{"formula": "α-quartz SiO2", "sg": "P3221", "case": "Hf on Si's site next to Mg on Si's site, charge -1, spin 1/2, about C1 symmetry, nucleus: Si with 4 O at 1.58 to 1.64 Å, 3.32 Å from the atom with the most spin", "xc": "r2SCAN on HSE06 geometries", "remark": "HSE06, which gave the structure, may spread the hole too far; the isotropic part lacks core polarization", "Fermi-contact hyperfine coupling a for silicon-29 [MHz]": 11.5, "anisotropic ²⁹Si hyperfine constant b (A∥ = a + 2b) [MHz]": -0.90}
{"formula": "zinc-blende SiC", "case": "Sc-for-Si substitution, 3C polytype, charge 0, spin 1/2, about C3v symmetry, nucleus: Si with 4 C at 1.88 Å, 4.53 Å from the atom with the most spin, mean of 3 alike", "xc": "HSE06 hybrid DFT", "remark": "the isotropic part lacks core polarization", "Fermi-contact hyperfine coupling a for silicon-29 [MHz]": -3.73, "anisotropic ²⁹Si hyperfine constant b (A∥ = a + 2b) [MHz]": -1.79}
{"formula": "Si", "case": "defect pair of a substitutional Se impurity and a substitutional Pt impurity, charge 0, spin 1, about C3v symmetry, nucleus: Si with 3 Si at 2.34 to 2.36 Å and 1 Se at 2.42 Å, 3.92 Å from the atom with the most spin, mean of 3 alike", "xc": "PBEsol on HSE06 geometries", "remark": "the ground state is unsure; a mean over unlike nuclei or directions; not a gapped ground state in this method; sensitive to the k-mesh; rough, as it's sensitive to the k-mesh; the isotropic part lacks core polarization", "Fermi-contact hyperfine coupling a for silicon-29 [MHz]": -7.56, "anisotropic ²⁹Si hyperfine constant b (A∥ = a + 2b) [MHz]": -4.01}
{"formula": "Si2N2O", "sg": "Cmc21", "case": "Ni on Si's site, charge +1, spin 5/2, about C1 symmetry, nucleus: Si with 1 O at 1.61 Å and 3 N at 1.71 to 1.75 Å, 3.04 Å from the atom with the most spin, mean of 2 alike", "xc": "DD-PBE0 on HSE06 geometries", "remark": "the isotropic part lacks core polarization", "Fermi-contact hyperfine coupling a for silicon-29 [MHz]": 5.27, "anisotropic ²⁹Si hyperfine constant b (A∥ = a + 2b) [MHz]": -0.23}